Simulation summary

| formula | space group | system | method | remark | result |
|---|---|---|---|---|---|
| sapphire (Al2O3) | - | Zn–C defect pair (Zn(Al)–C(Al)), charge +2, spin 1, about C1 symmetry, nucleus: O with 2 Al at 1.86 to 1.90 Å and 1 Zn at 1.96 Å, with the most spin | PBEsol on HSE06 geometries | - | ¹⁷O A_iso -13.1 MHz; uniaxial hyperfine constant b of the oxygen-17 nucleus (A∥ = a + 2b) -39.9 MHz; ¹⁷O NQCC -7.92 MHz; net unpaired spin inside the atomic Voronoi polyhedron 0.560 electrons |
| monoclinic HfO2 | P2_1/c | Y–Ti defect pair (Y(Hf)–Ti(Hf)), charge 0, spin 1/2, about C1 symmetry, nucleus: O with 1 Ti at 1.87 Å, 1 Hf at 2.13 Å and 1 Y at 2.46 Å, 2.26 Å from the atom with the most spin | PBEsol on HSE06 geometries | a lower, rearranged state exists | ¹⁷O A_iso -25.1 MHz; uniaxial hyperfine constant b of the oxygen-17 nucleus (A∥ = a + 2b) -41.2 MHz; ¹⁷O NQCC -3.99 MHz; net unpaired spin inside the atomic Voronoi polyhedron 0.271 electrons |
| monoclinic ZrO2 | P21/c | C on O's site next to Mg on Zr's site, charge 0, spin 1, on the O site with 3 Zr at a mean 2.09 Å, about C1 symmetry, nucleus: O with 4 Zr at 2.11 to 2.32 Å, 2.61 Å from the atom with the most spin | HSE06 | - | ¹⁷O A_iso -13.3 MHz; uniaxial hyperfine constant b of the oxygen-17 nucleus (A∥ = a + 2b) -3.05 MHz; ¹⁷O NQCC -0.92 MHz; quadrupole asymmetry parameter 0.30; net unpaired spin inside the atomic Voronoi polyhedron 0.045 electrons; net s-electron spin within the atom's projector augmented-wave sphere 0.003 electrons |
| cubic MgO | Fm-3m | N–Li defect pair (N(O)–Li(Mg)), charge +1, spin 1/2, about C1 symmetry, nucleus: O with 5 Mg at 2.02 to 2.07 Å and 1 Li at 2.22 Å, 2.74 Å from the atom with the most spin | r²SCAN on HSE06 geometries | this charge is never the stable one; in a test radical the isotropic part was over 25% off the all-electron value | ¹⁷O A_iso -3.70 MHz; uniaxial hyperfine constant b of the oxygen-17 nucleus (A∥ = a + 2b) -3.98 MHz |
| A-type La2O3 | - | Hf–Hf defect pair (Hf(La)–Hf(La)), charge +1, spin 1/2, about C1 symmetry, nucleus: O with 1 Hf at 2.02 Å and 3 La at 2.46 to 2.72 Å, part of the defect, 2.02 Å from the atom with the most spin | r²SCAN on HSE06 geometries | this charge is never the stable one; in a test radical the isotropic part was over 25% off the all-electron value | ¹⁷O A_iso -9.12 MHz; uniaxial hyperfine constant b of the oxygen-17 nucleus (A∥ = a + 2b) -1.15 MHz |
| HfSiO4 | I41/amd | P on Si's site next to P on Si's site, charge +1, spin 1/2, about C1 symmetry, nucleus: O with 1 P at 1.68 Å and 2 Hf at 2.11 to 2.19 Å, 1.68 Å from the atom with the most spin | PBEsol on HSE06 geometries | this charge is never the stable one | ¹⁷O A_iso -140 MHz; uniaxial hyperfine constant b of the oxygen-17 nucleus (A∥ = a + 2b) -24.7 MHz; ¹⁷O NQCC -4.01 MHz; net unpaired spin inside the atomic Voronoi polyhedron 0.164 electrons |
| bixbyite In2O3 | Ia-3 | Ti–C defect pair (Ti(In)–C(O)), charge +2, spin 1/2, on the In site with 6 O at a mean 2.19 Å, about C1 symmetry, nucleus: O with 1 C at 1.37 Å and 1 Ti at 2.00 Å, 1.37 Å from the atom with the most spin | DD-PBE0 on HSE06 geometries | - | ¹⁷O A_iso -19.2 MHz; uniaxial hyperfine constant b of the oxygen-17 nucleus (A∥ = a + 2b) -30.2 MHz; ¹⁷O NQCC -5.58 MHz; net unpaired spin inside the atomic Voronoi polyhedron 0.178 electrons |
| α-quartz GeO2 | - | F–F defect pair (F(O)–F(O)), charge -1, spin 1/2, about C1 symmetry, nucleus: O with 2 Ge at 1.72 to 1.82 Å, 1.82 Å from the atom with the most spin, the higher in isotropic coupling's size of 2 such | HSE06 | this charge is never the stable one | ¹⁷O A_iso -111 MHz; uniaxial hyperfine constant b of the oxygen-17 nucleus (A∥ = a + 2b) -7.09 MHz; ¹⁷O NQCC -7.62 MHz; quadrupole asymmetry parameter 0.48; net unpaired spin inside the atomic Voronoi polyhedron 0.055 electrons; net s-electron spin within the atom's projector augmented-wave sphere 0.012 electrons |
| beta-Ga2O3 | C2/m | Fe–Al defect pair (Fe(Ga)–Al(Ga)), charge 0, spin 5/2, on the Ga site with 6 O at a mean 2.00 Å and the Ga site with 6 O at a mean 2.00 Å, about C1 symmetry, nucleus: O with 1 Ga at 1.84 Å, 1 Al at 1.89 Å and 1 Fe at 1.96 Å, 1.96 Å from the atom with the most spin | HSE06 | - | ¹⁷O A_iso -12.9 MHz; uniaxial hyperfine constant b of the oxygen-17 nucleus (A∥ = a + 2b) -2.60 MHz; ¹⁷O NQCC 3.96 MHz; quadrupole asymmetry parameter 0.86; net unpaired spin inside the atomic Voronoi polyhedron 0.139 electrons; net s-electron spin within the atom's projector augmented-wave sphere 0.008 electrons |
| ZrHfO4 | Pc | N–Al defect pair (N(O)–Al(Zr)), polar orthorhombic phase, Hf and Zr in alternate (001) planes, charge -1, spin 1/2, on the O site with 1 Hf and 2 Zr at a mean 2.11 Å, about C1 symmetry, nucleus: O with 2 Hf at 2.12 to 2.27 Å and 2 Zr at 2.14 to 2.28 Å, 2.91 Å from the atom with the most spin | PBEsol on HSE06 geometries | - | ¹⁷O A_iso -5.54 MHz; uniaxial hyperfine constant b of the oxygen-17 nucleus (A∥ = a + 2b) -3.41 MHz; ¹⁷O NQCC -0.93 MHz; net unpaired spin inside the atomic Voronoi polyhedron 0.023 electrons |
| ZrSiO4 | I41/amd | Al on Si's site, charge 0, spin 1/2, about Cs symmetry, nucleus: O with 1 Si at 1.63 Å and 2 Zr at 2.13 to 2.31 Å, 2.8 Å from the atom with the most spin, mean of 2 alike | DD-PBE0 on HSE06 geometries | a lower, rearranged state exists | ¹⁷O A_iso -4.85 MHz; uniaxial hyperfine constant b of the oxygen-17 nucleus (A∥ = a + 2b) -5.19 MHz; ¹⁷O NQCC 2.84 MHz; net unpaired spin inside the atomic Voronoi polyhedron 0.027 electrons |
| orthorhombic Si2N2O | Cmc2_1 | B–Al defect pair (B(Si)–Al(Si)), charge -1, spin 1/2, about C1 symmetry, nucleus: O with 1 B at 1.46 Å and 1 Si at 1.61 Å, 2.42 Å from the atom with the most spin | HSE06 | - | ¹⁷O A_iso -25.2 MHz; uniaxial hyperfine constant b of the oxygen-17 nucleus (A∥ = a + 2b) -6.57 MHz; ¹⁷O NQCC -6.53 MHz; quadrupole asymmetry parameter 0.20; net unpaired spin inside the atomic Voronoi polyhedron 0.037 electrons; net s-electron spin within the atom's projector augmented-wave sphere 0.003 electrons |
| alpha-quartz SiO2 | - | P–Ga defect pair (P(Si)–Ga(Si)), charge +1, spin 1/2, about C1 symmetry, nucleus: O with 2 Si at 1.59 to 1.64 Å, 2.59 Å from the atom with the most spin | DD-PBE0 on HSE06 geometries | HSE06, which gave the structure, may spread the hole too far | ¹⁷O A_iso -1.84 MHz; uniaxial hyperfine constant b of the oxygen-17 nucleus (A∥ = a + 2b) -5.01 MHz; ¹⁷O NQCC -5.32 MHz; net unpaired spin inside the atomic Voronoi polyhedron 0.023 electrons |
| rutile SnO2 | - | substitutional Ir impurity at the Sn site (Ir(Sn)), charge +1, spin 1, about D2h symmetry, nucleus: O with 1 Ir at 1.97 Å and 2 Sn at 2.09 to 2.12 Å, 1.97 Å from the atom with the most spin, mean of 4 alike | DD-PBE0 on HSE06 geometries | - | ¹⁷O A_iso -5.06 MHz; uniaxial hyperfine constant b of the oxygen-17 nucleus (A∥ = a + 2b) -9.35 MHz; ¹⁷O NQCC 5.79 MHz; net unpaired spin inside the atomic Voronoi polyhedron 0.104 electrons |